Simulation summary

A-lanthana, defect pair of a fluorine-for-oxygen substitution and a zirconium-for-lanthanum substitution, charge +1, spin 1/2, on the O site with 6 La at a mean 2.73 Å, about C1 symmetry, nucleus: La with 7 O at 2.37 to 2.97 Å, 3.57 Å from the atom with the most spin / DD-PBE0 on HSE06 geometries (remark: hardly checked against measurements for such a metal; the isotropic part lacks core polarization) / isotropic part of the ¹³⁹La hyperfine tensor -7.81 MHz / ¹³⁹La dipolar hyperfine term A$_{dip}$ (A∥ = A$_{iso}$ + 2A_dip) 5.07 MHz